Q: What does r2SCAN meta-GGA give for Cl substituting for O (4-fold site) in M-type GdTaO4 (space group C2/c) (1 in 16)?
A: The net μ$_{spin}$ per cell is 28.97 μB and the largest atomic spin magnetic moment is 6.771 μB.

Q: What does HSE12 give for a neutral vacant Eu site (VEu) in matlockite-type EuOCl (supercell size: 24 atoms)?
A: The net μ$_{spin}$ per cell is 39 μB and the largest atomic spin magnetic moment is 5.957 μB.